First-principles data

crystal	space group	system	method	result
LaTeF	P63/mmc	(10-13) surface	r2SCAN meta-GGA	γ_surf 0.6 J/m^2
Zn2TeSe	R3m, no. 160	-	r²SCAN+rVV10	maximum directional lattice thermal conductivity at room temperature from the Boltzmann transport equation with r2SCAN 12.32 W m⁻¹ K⁻¹